Simulation summary

Within LDA, a rhombohedral CsIBr2(10-10) slab (R-3m, No. 166) (film 3.7 angstroms in thickness) (remark: doubtful: it includes the strain energy of another functional's geometry) is found to have a surface energy of 0.1 J/m2.
Within HSE06, rhombohedral ordered Ba0.5Sr0.5TiO3 (R3m, No. 160) is found to have an elastic constant C11 of 282.0 GPa, an elastic constant C12 of 81.57 GPa, an elastic constant C13 of 39.82 GPa, an elastic constant C33 of 247.4 GPa, an elastic constant C44 of 39.88 GPa and an energy of mixing from BaTiO3 and SrTiO3 in the R3m structure of 8.867 meV/atom.
An Au-on-Ge substitution (Au_Ge) in trigonal NbGe2 (P3_212, No. 153) (1 of 18 replaced) was studied in MS1 (remark: doubtful: it includes the strain energy of another functional's geometry), where its substitution energy equals 0.7 eV.
Within HSE06, an orthorhombic Ni2AgCu5(1 1 0) slab (Pmm2, No. 25) (film 4.2 angstroms in thickness) (remark: doubtful: it includes the strain energy of another functional's geometry) is found to have a surface energy of 1.3 J/m2.
Within PBEsol, trigonal HgAsP (P3m1, No. 156) is found to have an elastic constant C13 of 18.34 GPa, an elastic constant C33 of 7.05 GPa, an elastic constant C44 of 2.94 GPa and a Poisson's ratio (Hill average) of 0.280.
Within PBEsol, a tetragonal Co3Al2Si(1 1 0) slab (P4/mmm, No. 123) (film 5.9 angstroms in thickness) is found to have a work function of 5.0 eV.
CsRbPdH2 (Cmcm) was studied in HSE06, where its density equals 4.161 g/cm³, its mean distance to the nearest neighbour equals 2.249 Å, its lattice constant a equals 6.310 Å, its lattice constant b equals 13.16 Å, its lattice constant c equals 6.281 Å and its mean distance from Cs to its 5 nearest neighbours equals 3.155 Å.
a cubic Li2MgIn(1 1 0) slab (Fm-3m, No. 225) (film 14.1 angstroms in thickness) was studied in HSE12s+SOC, where its density of states within about 0.2 eV of the Fermi level equals 0.363 states/eV per atom.
A Hg-on-In substitution (Hg_In) (site 7 of 8) in monoclinic ordered InP0.5As0.375Sb0.125 (Cm, No. 8) (1 of 16 replaced) was studied in r2SCAN, where its calculated gap between filled and empty levels equals 0.000 eV.
HfZrTi2S4Se4 (C2/m) was studied in r2SCAN+D3(BJ), where its volume equals 22 Å³/atom.
Within r2SCAN+SOC, a trigonal SrMgAu2Ge2(11-20) slab (P-3m1, No. 164) (film 4.4 angstroms in thickness) is found to have a surface energy of 0.9 J/m2.
a tetragonal YSc4(1 1 0) slab (I4/m, No. 87) (film 5.2 angstroms in thickness) was studied in r2SCAN, where its work function equals 2.9 eV.